Simulation summary

r2SCAN gives an O atom (bonded to 2 Ga and 1 Zn; 3.79 Å from the defect) at interstitial H (charge -1; as a hydroxyl; nearest metals Zn at 2.3 Å, Zn at 2.4 Å, Zn at 2.4 Å, Zn at 2.7 Å and Ga at 2.9 Å) in amorphous gallium-zinc oxide (1:2 Ga:Zn) (remark: such values missed their lab check; a learned potential made the glass; it may ionize in a larger cell; metals trap two of the electrons, and in HSE06 such forms are almost never as stable as charge +1; includes a lasting rearrangement of the glass) a ¹⁷O QCC (C_Q) of 4.04 MHz and an electric-field-gradient (EFG) asymmetry η of 0.54. HSE06 on r²SCAN geometries gives an O atom (bonded to 1 In and 3 Zn; 3.12 Å from the defect) at interstitial H (charge -1; as a hydroxyl; nearest metals Zn at 2.2 Å, Zn at 2.4 Å, In at 2.5 Å, Zn at 2.7 Å and In at 2.7 Å) in amorphous In-Ga-Zn oxide (In:Ga:Zn = 5:1:6) (remark: such values missed their lab check; a learned potential made the glass; it may ionize in a larger cell; metals trap two of the electrons, and in HSE06 such forms are almost never as stable as charge +1) a ¹⁷O QCC (C_Q) of 1.06 MHz. r2SCAN predicts that an O atom (bonded to 1 In and 4 Zn; to 1 In and 3 Zn without the defect; 3.97 Å from the defect) at an O vacancy (charge +2; the missing O was bonded to 2 In and 2 Zn; nearest metals Zn at 2.2 Å, Zn at 2.7 Å, In at 2.8 Å, In at 3.0 Å and Zn at 3.1 Å) in amorphous In-Zn oxide (In:Zn = 1:2) (remark: such values missed their lab check; a learned potential made the glass) has a ¹⁷O QCC (C_Q) of -1.37 MHz and an electric-field-gradient (EFG) asymmetry η of 0.50. r2SCAN predicts that an O atom (bonded to 3 Ga and 1 Zn at 1.87 to 2.50 Å) in amorphous In-Ga-Zn oxide (In:Ga:Zn = 2:3:1) (defect-free, quenched sample 4) (remark: such values missed their lab check; a learned potential made the glass) has a ¹⁷O QCC (C_Q) of 4.52 MHz and an electric-field-gradient (EFG) asymmetry η of 0.39. r2SCAN gives an O atom (bonded to 3 Ga at 1.84 to 1.87 Å) in amorphous In-Ga-Zn oxide (In:Ga:Zn = 1:4:1) (defect-free, quenched sample 3) (remark: such values missed their lab check; a learned potential made the glass) a ¹⁷O QCC (C_Q) of 6.07 MHz and an electric-field-gradient (EFG) asymmetry η of 0.13. r2SCAN gives an O atom (bonded to 2 Ga and 1 Zn at 1.85 to 1.95 Å) (the lower in coupling of 2 such) in amorphous Ga-Zn oxide (Ga:Zn = 1:1) (defect-free, quenched sample 8) (remark: such values missed their lab check; a learned potential made the glass) a ¹⁷O QCC (C_Q) of 4.91 MHz and an electric-field-gradient (EFG) asymmetry η of 0.54. r2SCAN predicts that an O atom (bonded to 3 In and 2 Zn; 2.65 Å from the defect) at an O vacancy holding one H (charge -1; as H on metal; the missing O was bonded to 1 In and 3 Zn; nearest metals In at 1.6 Å, Zn at 2.0 Å, Zn at 2.0 Å, Zn at 2.2 Å and Zn at 3.1 Å) in amorphous 2:1:3 indium-gallium-zinc oxide (remark: such values missed their lab check; a learned potential made the glass; it may ionize in a larger cell; metals trap two of the electrons, and in HSE06 such forms are almost never as stable as charge +1) has a ¹⁷O QCC (C_Q) of -2.54 MHz and an electric-field-gradient (EFG) asymmetry η of 0.21. r2SCAN predicts that an O atom (bonded to 3 Ga at 1.82 to 2.03 Å) in amorphous gallium-zinc oxide (2:1 Ga:Zn) (non-defective cell, melt-quench realization 7) (remark: such values missed their lab check; a learned potential made the glass) has a ¹⁷O QCC (C_Q) of 5.08 MHz and an electric-field-gradient (EFG) asymmetry η of 0.47. LAK on r²SCAN geometries predicts that an O atom (bonded to 1 In, 1 Ga and 1 Zn; 4.00 Å from the defect) at interstitial H (charge +1; as a hydroxyl; nearest metals Zn at 2.2 Å, Zn at 2.6 Å, Ga at 2.7 Å, Ga at 2.8 Å and In at 2.9 Å) in amorphous 1:2:1 indium-gallium-zinc oxide (remark: such values missed their lab check; a learned potential made the glass) has a ¹⁷O QCC (C_Q) of 2.99 MHz. LAK on r²SCAN geometries predicts that an O atom (bonded to 3 Ga; 2.63 Å from the defect) at an O vacancy (charge +2; the missing O was bonded to 3 Ga; nearest metals Ga at 2.3 Å, Ga at 2.3 Å, Ga at 2.5 Å, Ga at 3.1 Å and Ga at 3.1 Å) in am-Ga2O3 (remark: such values missed their lab check; a learned potential made the glass) has a ¹⁷O QCC (C_Q) of 5.21 MHz. r2SCAN predicts that an O atom (bonded to 2 In and 2 Zn at 2.00 to 2.20 Å) in amorphous indium-zinc oxide (1:1 In:Zn) (non-defective cell, melt-quench realization 7) (remark: such values missed their lab check; a learned potential made the glass) has a ¹⁷O QCC (C_Q) of -1.03 MHz and an electric-field-gradient (EFG) asymmetry η of 0.63. HSE06 on r²SCAN geometries gives an O atom (bonded to 2 In and 1 Ga; to 2 In, 1 Ga and 1 Zn without the defect; 3.19 Å from the defect) at interstitial H (charge +1; as a hydroxyl; nearest metals In at 2.7 Å, In at 2.7 Å, In at 2.9 Å, Zn at 3.1 Å and In at 3.1 Å) in amorphous 10:1:1 indium-gallium-zinc oxide (remark: such values missed their lab check; a learned potential made the glass) a ¹⁷O QCC (C_Q) of 4.51 MHz. LAK on r²SCAN geometries predicts that an O atom (bonded to 4 Zn; 3.10 Å from the defect) at interstitial H (charge -1; as a hydroxyl; nearest metals Zn at 2.2 Å, Zn at 2.3 Å, Zn at 2.3 Å, Zn at 2.4 Å and Zn at 2.5 Å) in amorphous gallium-zinc oxide (1:5 Ga:Zn) (remark: such values missed their lab check; a learned potential made the glass; it may ionize in a larger cell; metals trap two of the electrons, and in HSE06 such forms are almost never as stable as charge +1) has a ¹⁷O QCC (C_Q) of -1.38 MHz. LAK on r²SCAN geometries predicts that an O atom (bonded to 1 In and 3 Zn; 2.77 Å from the defect) at an O vacancy with one H 3.9 Å away (charge -1; as H on metal; the missing O was bonded to 1 In and 3 Zn; the metals nearest to the vacant site are Zn at 1.5 Å, Zn at 1.7 Å, Zn at 1.8 Å, Zn at 2.6 Å and Zn at 2.9 Å) in amorphous In-Zn oxide (In:Zn = 1:3) (remark: such values missed their lab check; a learned potential made the glass; metals trap two of the electrons, and in HSE06 such forms are almost never as stable as charge +1) has a ¹⁷O QCC (C_Q) of 2.84 MHz. HSE06 on r²SCAN geometries gives an O atom (bonded to 2 In and 1 Ga; 1.99 Å from the defect) at interstitial H (charge -1; as a hydroxyl; nearest metals Ga at 2.6 Å, In at 2.7 Å, In at 2.7 Å, In at 2.8 Å and Ga at 3.0 Å) in amorphous In-Ga oxide (In:Ga = 2:1) (remark: such values missed their lab check; a learned potential made the glass; it may ionize in a larger cell; metals trap two of the electrons, and in HSE06 such forms are almost never as stable as charge +1; the sign means little, as η is near 1) a ¹⁷O QCC (C_Q) of 4.08 MHz. r2SCAN gives an O atom (neighbours In at 2.07 Å (which has 4 O), In at 2.14 Å (5 O), In at 2.19 Å (6 O), In at 2.25 Å (5 O); 2.76 Å from the defect) at interstitial H (charge -1; as H on metal; nearest metals In at 1.9 Å, In at 2.8 Å, In at 2.8 Å, In at 3.1 Å and In at 3.5 Å) in am-In2O3 (remark: such values missed their lab check; a learned potential made the glass; usually not the lowest form at this charge) a ¹⁷O QCC (C_Q) of -2.67 MHz and an electric-field-gradient (EFG) asymmetry η of 0.74. HSE06 on r²SCAN geometries predicts that an O atom (bonded to 3 Ga; 3.03 Å from the defect) at an O vacancy (charge +2; the missing O was bonded to 1 In and 2 Ga; nearest metals Ga at 1.7 Å, Ga at 1.8 Å, In at 2.1 Å, Ga at 2.9 Å and Ga at 3.2 Å) in amorphous indium-gallium oxide (1:1 In:Ga) (remark: such values missed their lab check; a learned potential made the glass; includes a lasting rearrangement of the glass) has a ¹⁷O QCC (C_Q) of 5.70 MHz. HSE06 on r²SCAN geometries gives an O atom (bonded to 3 In and 1 Zn; 2.66 Å from the defect) at an O vacancy holding one H (charge +1; as H on metal; the missing O was bonded to 3 In; nearest metals In at 2.1 Å, In at 2.2 Å, In at 2.5 Å, Zn at 3.1 Å and Zn at 3.1 Å) in amorphous indium-zinc oxide (2:1 In:Zn) (remark: such values missed their lab check; a learned potential made the glass) a ¹⁷O QCC (C_Q) of 1.30 MHz. HSE06 on r²SCAN geometries gives an O atom (bonded to 4 Zn at 1.93 to 2.03 Å) in amorphous indium-zinc oxide (1:5 In:Zn) (non-defective cell, melt-quench realization 3) (remark: such values missed their lab check; a learned potential made the glass) a ¹⁷O QCC (C_Q) of 3.13 MHz. r2SCAN gives an O atom (bonded to 3 Ga; 2.96 Å from the defect) at interstitial H (charge -1; as H on metal; nearest metals Ga at 1.5 Å, Ga at 2.7 Å, Ga at 2.8 Å, Ga at 3.2 Å and Zn at 3.4 Å) in amorphous gallium-zinc oxide (5:1 Ga:Zn) (remark: such values missed their lab check; a learned potential made the glass; usually not the lowest form at this charge) a ¹⁷O QCC (C_Q) of 6.28 MHz and an electric-field-gradient (EFG) asymmetry η of 0.43. HSE06 on r²SCAN geometries gives an O atom (bonded to 1 In and 2 Ga at 1.84 to 2.22 Å) in amorphous 1:3:2 indium-gallium-zinc oxide (non-defective cell, melt-quench realization 8) (remark: such values missed their lab check; a learned potential made the glass) a ¹⁷O QCC (C_Q) of 4.39 MHz. LAK on r²SCAN geometries predicts that an O atom (bonded to 2 Ga; 2.61 Å from the defect) at an O vacancy holding one H (charge -1; as H on metal; the missing O was bonded to 1 In, 1 Ga and 1 Zn; nearest metals Ga at 1.5 Å, Zn at 1.7 Å, In at 2.3 Å, Zn at 3.0 Å and Zn at 3.3 Å) in a-InGaZnO4 at a low density of 5.24 g/cm³ (remark: such values missed their lab check; a learned potential made the glass; it may ionize in a larger cell; metals trap two of the electrons, and in HSE06 such forms are almost never as stable as charge +1) has a ¹⁷O QCC (C_Q) of 4.49 MHz. LAK on r²SCAN geometries gives an O atom (bonded to 2 In and 1 Ga; 3.34 Å from the defect) at interstitial H (charge -1; as a hydroxyl; nearest metals Ga at 2.5 Å, Ga at 2.6 Å, In at 2.6 Å, Ga at 2.8 Å and In at 2.8 Å) in amorphous indium-gallium oxide (1:2 In:Ga) (remark: such values missed their lab check; a learned potential made the glass; metals trap two of the electrons, and in HSE06 such forms are almost never as stable as charge +1; includes a lasting rearrangement of the glass) a ¹⁷O QCC (C_Q) of 4.96 MHz. r2SCAN gives an O atom (bonded to 2 In and 1 Ga; to 2 In, 1 Ga and 1 Zn without the defect; 2.65 Å from the defect) at an O vacancy holding one H (charge -1; as H on metal; the missing O was bonded to 1 In, 1 Ga and 1 Zn; nearest metals In at 1.7 Å, Ga at 1.8 Å, Ga at 2.7 Å, Ga at 3.1 Å and In at 3.7 Å) in amorphous 3:2:1 indium-gallium-zinc oxide (remark: such values missed their lab check; a learned potential made the glass; metals trap two of the electrons, and in HSE06 such forms are almost never as stable as charge +1; includes a lasting rearrangement of the glass) a ¹⁷O QCC (C_Q) of 5.65 MHz and an electric-field-gradient (EFG) asymmetry η of 0.45. r2SCAN predicts that an O atom (bonded to 1 In, 1 Ga and 2 Zn; 3.04 Å from the defect) at an O vacancy holding one H (charge +1; as H on metal; the missing O was bonded to 2 In and 1 Ga; nearest metals In at 2.0 Å, Ga at 2.0 Å, In at 2.1 Å, Ga at 3.2 Å and Zn at 3.6 Å) in amorphous 2:1:2 indium-gallium-zinc oxide (remark: such values missed their lab check; a learned potential made the glass; includes a lasting rearrangement of the glass; the sign means little, as η is near 1) has a ¹⁷O QCC (C_Q) of 2.21 MHz and an electric-field-gradient (EFG) asymmetry η of 0.91. r2SCAN predicts that an O atom (bonded to 1 In and 2 Ga; 2.95 Å from the defect) at an O vacancy holding one H (charge -1; as H on metal; the missing O was bonded to 3 Ga; nearest metals Ga at 1.8 Å, Ga at 1.8 Å, Ga at 2.0 Å, Ga at 3.3 Å and Ga at 3.6 Å) in amorphous indium-gallium oxide (1:5 In:Ga) (remark: such values missed their lab check; a learned potential made the glass; metals trap two of the electrons, and in HSE06 such forms are almost never as stable as charge +1) has a ¹⁷O QCC (C_Q) of 5.97 MHz and an electric-field-gradient (EFG) asymmetry η of 0.48. r2SCAN gives an O atom (bonded to 3 In and 1 Zn; 2.99 Å from the defect) at an O vacancy with one H 2.3 Å away (charge -1; as H on metal; the missing O was bonded to 3 In and 1 Ga; the metals nearest to the vacant site are Ga at 1.8 Å, In at 2.1 Å, In at 2.3 Å, In at 2.7 Å and Zn at 3.0 Å) in amorphous In-Ga-Zn oxide (In:Ga:Zn = 3:1:2) (remark: such values missed their lab check; a learned potential made the glass; the structure isn't a minimum in HSE06; it may ionize in a larger cell; metals trap two of the electrons, and in HSE06 such forms are almost never as stable as charge +1) a ¹⁷O QCC (C_Q) of -2.49 MHz and an electric-field-gradient (EFG) asymmetry η of 0.77. HSE06 on r²SCAN geometries predicts that an O atom (bonded to 1 In, 1 Ga and 1 Zn; 2.66 Å from the defect) at an O vacancy with one H 4.3 Å away (charge -1; as H on metal; the missing O was bonded to 2 In and 2 Zn; the metals nearest to the vacant site are In at 1.7 Å, Zn at 1.9 Å, Zn at 2.0 Å, Zn at 2.6 Å and Zn at 3.3 Å) in amorphous 1:1:2 indium-gallium-zinc oxide (remark: such values missed their lab check; a learned potential made the glass; it may ionize in a larger cell; metals trap two of the electrons, and in HSE06 such forms are almost never as stable as charge +1; includes a lasting rearrangement of the glass) has a ¹⁷O QCC (C_Q) of 5.00 MHz. HSE06 on r²SCAN geometries gives an O atom (bonded to 1 In, 1 Ga and 2 Zn; 3.15 Å from the defect) at an O vacancy holding two H (charge +2; as one H on metal and a hydroxyl; the missing O was bonded to 3 In and 1 Zn; nearest metals In at 2.2 Å, In at 2.4 Å, Zn at 2.5 Å, In at 3.1 Å and In at 3.2 Å) in amorphous 1:3:6 indium-gallium-zinc oxide (remark: such values missed their lab check; a learned potential made the glass) a ¹⁷O QCC (C_Q) of -1.61 MHz.